formula	system	theory	remark	initial-state O 1s binding-energy shift (relative to its element's mean in the defect-free film) [eV]	initial-state O 1s binding-energy shift (relative to the same atom without the defect) [eV]
a-Ga-Zn-O (cation ratio Ga:Zn = 5:1)	O atom (neighbours Ga at 1.87 Å (which has 4 O), Ga at 1.92 Å (4 O), Ga at 1.92 Å (4 O); 2.08 Å from the defect) at an O vacancy (charge +2; the missing O was bonded to 4 Ga; nearest metals Ga at 2.0 Å, Ga at 2.1 Å, Ga at 2.3 Å, Ga at 2.4 Å and Ga at 3.6 Å)	DFT-r2SCAN	not checked against measurements; a learned potential made the glass; without the cell's charged background, about 0.2 eV higher per unit of positive charge; with the core hole its sign may differ	0.87	1.05